{"formula": "gaseous HfCpH2", "case": "name: (cyclopentadienyl)dihydridohafnium", "xc": "ωB97X-D3(BJ)", "angle H-Hf-H [°]": 118}